We ran PBEsol on monoclinic Cu2GeS3 [Cc] (-0.75% biaxial strain in the (001) plane) and found that its energy relative to the unstrained cell is 1.091 meV/atom and its mean in-plane stress, positive in tension is -1.307 GPa. We ran MACE-MPA-0+D3(BJ) (machine-learned potential) on PbTiF6 [Fm-3m, #225] (-3% uniaxial strain along [001]) and found that its energy relative to the unstrained cell is 8.510 meV/atom and its uniaxial stress, positive in tension is -4.696 GPa. We ran r2SCAN+SOC on orthorhombic-II hafnium oxide (-2.4% biaxial strain in the (001) plane) and found that its energy relative to the unstrained cell is 17.36 meV/atom and its mean in-plane stress, positive in tension is -12.19 GPa. When rock salt aluminum nitride (-0.5% biaxial strain in the (111) plane) is calculated with MEAM (force field), the energy relative to the unstrained cell is 0.961 meV/atom and the mean in-plane stress, positive in tension is -3.646 GPa. We ran LDA on ordered In0.2Al0.8Sb [I-4m2, #119] (-2.4% biaxial strain in the (001) plane) and found that its energy relative to the unstrained cell is 9.240 meV/atom and its mean in-plane stress, positive in tension is -2.164 GPa. We ran PBEsol on monoclinic gallium(III) selenide (-0.8% biaxial strain in the (001) plane) and found that its energy relative to the unstrained cell is 0.784 meV/atom and its mean in-plane stress, positive in tension is -0.661 GPa. We ran GAM on Ta2O5 [Pmmn] (-1.5% uniaxial strain along [010]) and found that its energy relative to the unstrained cell is 2.144 meV/atom and its uniaxial stress, positive in tension is -3.075 GPa. When magnesium cyanamide (MgCN2) [R-3m, #166] (-2% biaxial strain in the (0001) plane) is calculated with r2SCAN, the energy relative to the unstrained cell is 5.252 meV/atom and the mean in-plane stress, positive in tension is -4.024 GPa. We ran PBEsol on ordered Mg0.5Zn0.5S0.25Te0.75 [Pmm2, #25] (+1% uniaxial strain along [100]) and found that its energy relative to the unstrained cell is 0.441 meV/atom and its uniaxial stress, positive in tension is 0.505 GPa. We ran PBEsol on Pb4S2SeTe [P4mm] (+1.5% uniaxial strain along [100]) and found that its energy relative to the unstrained cell is 1.102 meV/atom and its uniaxial stress, positive in tension is 0.830 GPa. We ran PET-OMat-S (machine-learned potential) on Zn3PI3 [Pm, #6] (-3.6% uniaxial strain along [100]) and found that its energy relative to the unstrained cell is 6.973 meV/atom and its uniaxial stress, positive in tension is -2.016 GPa. We ran PBEsol on InAl2NAs2 [P3m1, #156] (+3% biaxial strain in the (0001) plane) and found that its energy relative to the unstrained cell is 17.82 meV/atom and its mean in-plane stress, positive in tension is 4.620 GPa.